Calculated properties

- InYAl4N6 [Cm, no. 8]: MACE-MPA-0 (machine-learned potential) bulk modulus 152 GPa
- Ru2CoPdSi8 [R3m]: PET-OMat-S (machine-learned potential) bulk modulus 152 GPa
- InBPSb [R3m, no. 160]: DFT-r2SCAN bulk modulus 77 GPa
- ZrVN2 [P4/mmm, no. 123]: MACE-MPA-0 (machine-learned potential) bulk modulus 230 GPa
- HfSiC2 [P3m1]: PET-MAD-S 1.6 (machine-learned potential) bulk modulus 170 GPa
- LuIn2Al [P4/mmm, no. 123], in the unit cell of LuIn2Ga: PET-MAD-S 1.6 (machine-learned potential) bulk modulus 63 GPa
- LaNdB4C4 [P4/m, no. 83]: MACE-MPA-0 (machine-learned potential) bulk modulus 199 GPa
- GaP [F-43m], on the lattice of InP: DFT (LDA) bulk modulus 23 GPa [experiment: unstrained GaP (zincblende, F-43m): bulk modulus = 88.7 GPa]